DFT results

According to hybrid DFT (HSE06), F_i in an Ru(0001)/a-Al₂O₃/Ru(0001) stack (interface 2, 3.5 Å on the electrode side, density per area 10.5×10¹³ cm⁻²) (remark: one site in one model; run without spin) has a Bader charge of the F atom of -0.71 e.